Simulation summary

Within DFT (r2SCAN), an extra H atom in amorphous W4N (in one cell, at the highest saddle of the easiest endless path, with nearby atoms W 1.70, W 1.77, W 1.80 Å away, without zero-point energy) (remark: not checked against measurements; for H in metallic glasses such barriers are mostly above the measured ones; a learned potential made the glass) is found to have an activation energy for permeation per atom relative to H2 gas of 0.75 eV and a diffusion activation energy of 0.91 eV. Vacancy-mediated migration of Si in cubic RuTi (Pm-3m) (Ti-site substitutional–vacancy pair, vacancy also on the Ti site) was studied in DFT (r2SCAN), where its Bader charge on Si in the most stable configuration equals 0.16 e, its μ(Si) in the lowest-energy state equals 0 Bohr magnetons, its relaxation volume Ω_rel of the lowest-energy state equals -10.7 Å^3, its shortest Si–Ru interatomic distance in the most stable configuration equals 2.59 Å and its shortest Si–Ti interatomic distance in the most stable configuration equals 3.00 Å. Within DFT-PBEsol, the band of the antisymmetric Ge-H stretch of GeH3 bonded to Ge (2 modes per cell) at the reacting site after the step Ge2H6(g) → Ge2H5* + H* (at the two atoms of one dimer (bare Si and bare Ge)) on otherwise H-covered Si(001)-2×1 (2.4 nm² cell) (remark: not checked against measurements; the product may have lower forms; rough, from few k-points) is found to have an integrated IR absorption intensity per cell, summed over both in-plane polarisations of 230 km/mol. titanium substituting for cobalt at the coincidence interface between Si-terminated CoSi2(111) and Si-terminated 3C-SiC(111) (one solute per 1.10 nm² of interface, lattice-matched at 9:13 surface cells with a 13.9° twist, mismatch strain of 1.5% and 1.5% taken up by SiC) was studied in DFT-PBEsol (remark: the same calculation in r2SCAN missed its lab check; an idealized interface, with no sites tried inside the SiC; may depend strongly on the coverage), where its Rice-Wang change in work of separation per solute atom, solute on the CoSi2 fracture surface (negative if embrittling) equals 0.15 eV.